Calculations on an O vacancy near the interface of amorphous HfO2 on amorphous Al2O3 (0.9 Å into the amorphous Al2O3 from interface 1, at a site bonded to 2 Al + 1 Hf) with TASK (remark: one site in one model; a metastable level in HSE06; a lower structure may be missing; the same calculation in HSE06 missed its lab check) yield a thermodynamic charge-state transition energy (+2/+1) measured from the valence band top of amorphous HfO2 of 3.58 eV.

With HSE06, we obtain for O-vacancy defect near the interface between HfO2 and GaN(0001) (interface 1 between GaN (Ga face, (0001)) and amorphous HfO2, 0.8 Å into the HfO2, mixed site with 1 Ga and 2 Hf neighbours) (remark: one site in one model; one charge is only metastable; includes a wider rearrangement of the stack; not converged with the cell's size; this method missed its lab check) a thermodynamic charge-state transition energy (0/-2) measured from the valence band top of amorphous HfO2 of 5.32 eV and a thermodynamic transition level (0/-2), energy below the conduction band minimum of amorphous HfO2 of 0.23 eV.

With r²SCAN, we obtain for interstitial H near the a-HfO2/a-SiO2 interface (host a-HfO2, depth from interface 1: 4.0 Å, bonded neighbors: 1 O at q = +2, 3 Hf at q = -1) (remark: one site in one model; one charge is only metastable; the glass itself may hold the carrier; not converged with the cell's size; the same calculation in HSE06 missed its lab check) a thermodynamic charge-state transition energy (+2/+1) measured from the valence band top of amorphous HfO2 of -0.52 eV.

Calculations on N on O's site near the interface of amorphous HfO2 on amorphous In3GaZn2O8 (0.5 Å into the amorphous In3GaZn2O8 from interface 1, at a site bonded to 1 Ga + 1 Hf + 1 Zn) with HSE06 (remark: one site in one model; a metastable level; the glass itself may hold the carrier; includes a wider rearrangement of the stack; not converged with the cell's size; its depth differs with its charge; this method missed its lab check) yield a thermodynamic charge-state transition energy (+4/+3) measured from the valence band top of amorphous HfO2 of 1.87 eV and a thermodynamic transition level (+4/+3), energy below the conduction band minimum of amorphous HfO2 of 3.69 eV.

With HSE06, we obtain for interstitial O near the a-HfO2/a-InGa3Zn2O8 interface (d = 1.1 Å into a-InGa3Zn2O8 (interface 1), coordination 1 Hf + 1 O for charge +2 and 1 Ga + 1 Hf + 1 In for charge -2) (remark: one site in one model; this method missed its lab check) a thermodynamic charge-state transition energy (+1/0) measured from the valence band top of amorphous HfO2 of 0.88 eV and a thermodynamic transition level (+1/0), energy below the conduction band minimum of amorphous HfO2 of 4.68 eV.